{"formula": "VFeCoSn", "sg": "F-43m", "xc": "r²SCAN-L", "energy of formation [eV/atom]": -0.06}
{"formula": "Ga4AlAsP4", "sg": "R3m", "xc": "DFT-r2SCAN", "energy of formation [eV/atom]": -0.55}
{"formula": "BaCuAs", "sg": "P-6m2", "xc": "DFT-r2SCAN", "energy of formation [eV/atom]": -0.91}
{"formula": "W6Ge2P", "sg": "P-62m", "xc": "optB86b-vdW", "remark": "doubtful: it includes the strain energy of another functional's geometry", "energy of formation [eV/atom]": 0.15}